First-principles data

According to DFT (r2SCAN), Sn2PbBaO6 in Amm2, orthorhombic (+0.5% biaxial strain in the (001) plane) has an electron effective mass of 0.29 m_e.

At the DFT (PBEsol) level, SnLi2F6 in R3, rhombohedral (on the lattice of Li2PbF6) shows an electron effective mass of 0.86 m_e.

According to SOGGA, Cd2TeSO8 in P-4m2 (at 0.5 GPa) (remark: doubtful: the cell may not be fully relaxed) has an electron effective mass of 0.48 m_e.

According to r2SCAN+D3(BJ), C5H8F4N2O in C2/c, monoclinic (+0.75% biaxial strain in the (001) plane) (remark: doubtful) has an electron effective mass of 2.71 m_e.